Calculated properties

| Formula | Space group | Method | Remark | Enthalpy of mixing ΔH_mix from the P4/nmm end members CoPdSi and RuPdSi [meV/atom] |
|---|---|---|---|---|
| CoRuPd2Si2 (cobalt ruthenium palladium silicide) | P-4m2 | HSE | doubtful: the cell and its end members may not have kept one structure | -143.6 |
| Co3RuPd4Si4 (cobalt ruthenium palladium silicide) | I-42m | GGA-PBEsol | doubtful: the cell and its end members may not have kept one structure | 7.843 |